Simulation summary

| Crystal | Symmetry | System | Functional | Remark | Result |
|---|---|---|---|---|---|
| hexagonal ZrO | - | Ir_{Zr} (6-fold site), 1-in-27 replacement | optB88-vdW | - | density of states within about 0.4 eV of the Fermi level 0.150 states/eV per atom |
| Sc3Te4 | Cmmm | neutral Te-on-Sc antisite (site 2 of 2), 28-atom cell | DFT-r2SCAN | - | density of states within about 0.4 eV of the Fermi level 0.240 states/eV per atom |
| L10 TiAl | - | Co_{Al}, 1-in-16 replacement | DFT-r2SCAN | doubtful: the cells may be in different spin or electronic states, so their differences needn't come from the stated change | density of states within about 0.4 eV of the Fermi level 0.698 states/eV per atom |
| monoclinic BaBiO3 | C2/m | Mn substituting for Bi (site 1 of 2), 1 in 6 | DFT-PBEsol | - | density of states within about 0.4 eV of the Fermi level 0.157 states/eV per atom; spin polarisation near the Fermi level 14.25 %; net spin moment of the cell 3.306 μB; largest spin moment on one atom 2.673 μB |
| Ca20PbSb11 | Amm2 | - | DFT-PBEsol | - | density of states within about 0.4 eV of the Fermi level 0.326 states/eV per atom |
| KTiS2 | R3m | neutral V_{S} (site 2 of 2), calculated in a cell of 28 atoms | DFT-HSE06 | - | density of states within about 0.4 eV of the Fermi level 0.303 states/eV per atom |
| AuIn2 | I4/mcm | - | DFT-PBEsol | doubtful | density of states within about 0.4 eV of the Fermi level 0.329 states/eV per atom |
| TiCoAl | I4mm | - | DFT-r2SCAN | - | density of states within about 0.4 eV of the Fermi level 0.892 states/eV per atom |
| NaBaTa2O6 | Cmmm | neutral V_{O} (site 2 of 2), calculated in a cell of 30 atoms | vdW-DF3-opt1 | - | density of states within about 0.4 eV of the Fermi level 0.232 states/eV per atom |
| ordered Sn0.2Ge0.8 | Imma | - | vdW-DF-cx | - | density of states within about 0.4 eV of the Fermi level 0.078 states/eV per atom |
| L12 TiPd3 | Pm-3m | Co_{Ti}, 1-in-8 replacement | DFT-PBEsol | - | density of states within about 0.4 eV of the Fermi level 0.467 states/eV per atom; spin polarisation near the Fermi level -32.93 %; net spin moment of the cell 2.968 μB; largest spin moment on one atom 2.218 μB |
| In4BiTe3 | I4/mmm | neutral V_{Te} (site 2 of 2), calculated in a cell of 32 atoms | DFT-HSE06 | - | density of states within about 0.4 eV of the Fermi level 0.323 states/eV per atom |
| Ba2TaRuO6 | Fm-3m | Nb_{Ta}, 1-in-4 replacement | r²SCAN+D3(BJ) | - | density of states within about 0.4 eV of the Fermi level 0.290 states/eV per atom; spin polarisation near the Fermi level -84.02 %; net spin moment of the cell 4 μB; largest spin moment on one atom 0.702 μB |
| Au5SiSb | P4/mmm | In substituting for Au (12-fold site), 1 in 20 | DFT-PBEsol | - | density of states within about 0.4 eV of the Fermi level 0.269 states/eV per atom |
| Sc15TaAg8Zn8 | I4mm | - | DFT-r2SCAN | - | density of states within about 0.4 eV of the Fermi level 0.786 states/eV per atom |
| Co2HfSi2 | Fmmm | - | N12 | - | density of states within about 0.4 eV of the Fermi level 0.574 states/eV per atom |
| ordered Hf0.875Ti0.125C | P4/mmm | neutral V_{C} (site 2 of 4), calculated in a cell of 32 atoms | DFT-HSE06 | - | density of states within about 0.4 eV of the Fermi level 0.139 states/eV per atom |
| PtNi6AgAl8 | Cmmm | neutral Ag-on-Ni antisite (site 3 of 3), 32-atom cell | v2-sregTM | - | density of states within about 0.4 eV of the Fermi level 0.349 states/eV per atom |
| Ru4Zn2GaGe | P4/mmm | neutral Ge_{Ru}, calculated in a cell of 32 atoms | DFT-PBEsol | - | density of states within about 0.4 eV of the Fermi level 0.860 states/eV per atom |
| Cr3Si-type Ti3Pt | - | - | r²SCAN+SOC | - | density of states within about 0.4 eV of the Fermi level 1.168 states/eV per atom |
| Sr2Rh3Pt | R-3m | neutral Rh vacancy, 24-atom cell | DFT-r2SCAN | - | density of states within about 0.4 eV of the Fermi level 0.730 states/eV per atom |
| FeCoNi2 | P-3m1 | neutral V_{Fe}, calculated in a cell of 36 atoms | DFT-r2SCAN | - | density of states within about 0.4 eV of the Fermi level 0.954 states/eV per atom; spin polarisation near the Fermi level -68.81 %; net spin moment of the cell 52.52 μB; largest spin moment on one atom 2.953 μB |
| Zr2Ta2WC5 | C2/m | - | HSE12s | - | density of states within about 0.4 eV of the Fermi level 0.267 states/eV per atom |
| FeCoAl2 | P4/mmm | Ir_{Co}, 1-in-8 replacement | DFT-PBEsol | - | density of states within about 0.4 eV of the Fermi level 0.749 states/eV per atom; spin polarisation near the Fermi level -36.40 %; net spin moment of the cell 3.85 μB; largest spin moment on one atom 0.574 μB |
| cubic NbC | - | - | DFT-r2SCAN | - | density of states within about 0.4 eV of the Fermi level 0.369 states/eV per atom |
| Cu3Au-type TiPt3 | - | - | DFT-HSE06 | - | density of states within about 0.4 eV of the Fermi level 0.355 states/eV per atom |
| Sr7Pd2Ag2 | Imm2 | - | HSE03 | - | density of states within about 0.4 eV of the Fermi level 0.540 states/eV per atom |
| ordered Sn0.4Si0.2Ge0.4 | P1 | neutral V_{Si} (next to 3 Ge and 1 Sn), calculated in a cell of 30 atoms | DFT (LDA) | - | density of states within about 0.4 eV of the Fermi level 0.182 states/eV per atom |
| Ru2Al3 | I4/mmm | Li_{Ru}, 25% Li doping | DFT (LDA) | - | density of states within about 0.4 eV of the Fermi level 0.361 states/eV per atom |
| Ca3YIn12 | P4/mmm | neutral Ca interstitial, 32-atom cell | DFT-PBEsol | - | density of states within about 0.4 eV of the Fermi level 0.455 states/eV per atom |
| LaCu3Ge2 | P6_3/mmc | Si_{Ge}, 1-in-12 replacement | DFT-PBEsol | - | density of states within about 0.4 eV of the Fermi level 0.399 states/eV per atom |
| Ba2Al7Ge | P-4m2 | Sn substituting for Al (site 3 of 5), 1 in 28 | DFT-PBEsol | - | density of states within about 0.4 eV of the Fermi level 0.296 states/eV per atom |